optB88-vdW gives Ti<sub>3</sub>Se<sub>4</sub>Te<sub>2</sub> (space group P3m1, No. 156) a density of states within about 0.2 eV of the Fermi level of 0.420 states/eV per atom.